Computed values

We ran DFT (r2SCAN) on hexagonal Ta$_{2}$Be$_{3}$Al [P6$_{3}$/mmc, #194] and found that its absorption of a small sphere in water (400 to 700 nm) is 13 μm²/μm³ and its absorption of a small sphere in water (700 to 1350 nm) is 5.1 μm²/μm³.

We ran r²SCAN+U+rVV10 on Rb2KVI6 [R-3] and found that its mean spins with what they induce (V) is 2 μB.